Q: What does RPBE ΔSCF on r2SCAN+rVV10 geometries give for a surface Cu atom (bonded to 9 Cu, and to W of the adsorbate; 0.2 Å below the adsorbate-free surface's top heavy atom) beside intact adsorbed WCl5 on bare Cu(111) slab (coverage 1.14 × 10¹⁴ cm⁻²) (remark: its lab check passed, but had no case like this; may be in another magnetic state)?
A: The Cu 2p3/2 binding energy (referenced to the Fermi level, calibrated to one measured line) is 932.58 eV and the Cu 2p3/2 BE shift from the substrate signal is -0.23 eV.